We ran PBEsol on a neutral Te-on-Pb antisite (next to 1 Se and 5 Te) in Pb4Cd3SeTe6 in P-1 (28-atom cell, from the pure elements) and found that its formation energy E_f is 1.26 eV. When monoclinic OsOBrCl in C2/c, monoclinic is calculated with LDA, the cell volume per atom is 18.1 Å^3/atom. We ran PBEsol+DMFT on rhenium at the tantalum position in L12 TaCo3 in Pm-3m, cubic (1 in 8) and found that its largest paramagnetic-state d-shell local moment at long times is 0.215 Bohr magnetons and its highest instantaneous on-site magnetic moment of the d electrons is 1.449 Bohr magnetons. We ran PBEsol on Bi substituting for Nb (site 3 of 3) in BaNb7O9 in P4/mmm (1 in 14) and found that its substitution energy E_sub is 4.65 eV. We ran HSE06 on TlNiGaF6 in P312 and found that its largest local spin magnetic moment μ_spin is 1.802 Bohr magnetons. When rhombohedral Ga2NAs(11-20) surface in R3m, rhombohedral (3.6 Å film) is calculated with r2SCAN, the valence band maximum below the vacuum level is 5.69 eV. When cadmium at the nickel position in rhombohedral InNiO3 in R3c, rhombohedral (1 in 8) is calculated with HISS, the calculated maximum gap around the Fermi energy is 1.165 eV, the calculated energy of the lowest unoccupied state relative to the highest occupied state is 1.165 eV and the largest local spin magnetic moment μ_spin is 1.659 Bohr magnetons. We ran rev-vdW-DF2 on SnHgS2 in P-3m1 and found that its C44 is 6.25 GPa and its isotropic Poisson ratio (VRH) is 0.265. When orthorhombic Co3Cu in Pmmn, orthorhombic is calculated with r2SCAN, the electronic density of states near the Fermi level (within about 0.4 eV) is 0.690 states/eV per atom, the DOS spin polarization near E_F is -60.43 %, the G_H is 84.67 GPa, the Young's modulus (Voigt–Reuss–Hill average) is 222.9 GPa, the largest local spin magnetic moment μ_spin is 1.945 Bohr magnetons and the isotropic Poisson ratio (VRH) is 0.316. We ran MACE-MPA-0 (machine-learned potential) on tetragonal CaNiRuGe2(100) surface in I-4m2, tetragonal (4.0 Å film) and found that its surface formation energy is 1.26 J m⁻². We ran PBEsol on HfPd2In in P4/mmm and found that its electronic density of states near the Fermi level (within about 0.4 eV) is 0.502 states/eV per atom. We ran r2SCAN on neutral interstitial gallium in monoclinic Ga6Al2N5P3 in Cm, monoclinic (32-atom cell, from the pure elements) and found that its formation energy E_f is 4.67 eV. When monoclinic La3Cu2Al3 in P21/m, monoclinic is calculated with PBEsol, the electronic density of states near the Fermi level (within about 0.4 eV) is 0.761 states/eV per atom. When wurtzite-stannite Ag2ZnGeS4(010) surface (13.9 Å film) is calculated with PBEsol, the E_vac − E_CBM is 4.30 eV. When orthorhombic KCO2H(100) surface in Cmcm, orthorhombic (11.7 Å film) is calculated with HLE17, the calculated smallest direct gap is 5.169 eV. We ran r2SCAN on As substituting for Ge (site 1 of 2) in SrGe2 in R-3m (1 in 16) and found that its substitution energy E_sub is -0.16 eV. We ran r2SCAN on a neutral Pd-on-Pt antisite in Pt2Pd7 in P-62m (27-atom cell) and found that its average nearest-neighbor outward relaxation at the defect site is 0.003 angstrom and its maximum displacement of a host atom from its unrelaxed position is 0.009 angstrom. We ran SevenNet-l3i5 (machine-learned potential) on KBr3 in P-1 and found that its cell volume per atom is 42.4 Å^3/atom. We ran HSE06 on tetragonal Mg3TiNi4(110) surface in P4/mmm, tetragonal (6.3 Å film) and found that its electronic density of states near the Fermi level (within about 0.2 eV) is 0.443 states/eV per atom. We ran MACE-MPA-0 (machine-learned potential) on tetragonal LaYO2Te in I4mm, tetragonal and found that its lowest zone-centre optic mode frequency (negative when imaginary) is 53.27 cm-1. When Pd substituting for Ir (next to 12 Ir) in Ir3Co in P-6m2 (1 in 27) is calculated with r2SCAN, the a is 2.698 angstrom, the c-axis length is 8.606 angstrom, the mean dopant-site bond length (CN = 12) is 2.737 angstrom and the relative change in mean atomic volume is 0.118 %. We ran HSE06 on orthorhombic Mn2Fe2Co(010) surface in Fmmm, orthorhombic (5.9 Å film) and found that its electronic density of states near the Fermi level (within about 0.2 eV) is 0.352 states/eV per atom, its DOS spin polarization near E_F is -33.24 % and its largest local spin magnetic moment μ_spin is 3.800 Bohr magnetons. We ran LDA on tetragonal TaCo2Al5 in I4/mmm, tetragonal and found that its electronic density of states near the Fermi level (within about 0.4 eV) is 0.331 states/eV per atom. When silicon at the phosphorus position in cubic In3P2O8 in I-43d, cubic (1 in 8) is calculated with M05-2X, the calculated maximum gap around the Fermi energy is 4.759 eV, the calculated energy of the lowest unoccupied state relative to the highest occupied state is 0.000 eV, the net spin magnetic moment per cell is 1 Bohr magnetons and the largest local spin magnetic moment μ_spin is 0.079 Bohr magnetons.